Calculated properties

CuGaMg4 [I422] by HSE06 → bulk modulus 50 GPa
TiAuZn2 [P4/mmm] by HSE06 → bulk modulus 119 GPa
GeMg2Se4 [Fd-3m] by PBEsol → bulk modulus 59 GPa
AgAl2CuO4 [P-3m1], 2 + 2 superlattice by PET-OMat-S (machine-learned potential) → bulk modulus 155 GPa
AlGaLiZn2 [I-4m2] by PET-MAD-S 1.6 (machine-learned potential) (remark: doubtful: the cell is unstable against strain in DFT) → bulk modulus 61 GPa
HfNi2P2 [P-3m1] by PET-OMAD-S (machine-learned potential) → bulk modulus 173 GPa
SrLa2AlN [P4/mmm] by PBEsol → bulk modulus 61 GPa
NiRu2Sc3 [Cmmm] by PBEsol → bulk modulus 145 GPa
Ag2CoO2S2Sr2 [I4/mmm] by MACE-MPA-0 (machine-learned potential) → bulk modulus 57 GPa
S2Se2TiW [P-6m2] by GFN1-xTB (tight binding) → bulk modulus 53 GPa
zirconium(IV) silicate [I-4m2] by PBEsol → bulk modulus 107 GPa; vs experiment: ZrSiO4 (phase not stated): bulk modulus = 228 GPa
BaPbTe2 [R3m] by PET-MAD-S 1.6 (machine-learned potential) → bulk modulus 33 GPa
calcium aluminum silicon nitride [P2_1] by HSEsol → bulk modulus 189 GPa
CNNbTa [Pmn2_1] by PBEsol → bulk modulus 337 GPa
BaAu2In2 [I4/mmm] by PET-OMAD-S (machine-learned potential) → bulk modulus 60 GPa
AuFe4Ti [F-43m] by EAM (force field) → bulk modulus 191 GPa